AlGe2P (space group Pmm2) was studied in r2SCAN, where its volume equals 22 Å³/atom.

Within r2SCAN, zirconium oxide (Zr2O3) (space group No. 115) is found to have a volume of 11 Å³/atom.

Within r2SCAN, intermetallic Hf3Ta4Mo4Re (space group No. 160) is found to have a volume of 18 Å³/atom.

Within r2SCAN, magnesium mercury cadmium sulfide (MgHgCd2S4) (space group No. 121) is found to have a volume of 25 Å³/atom.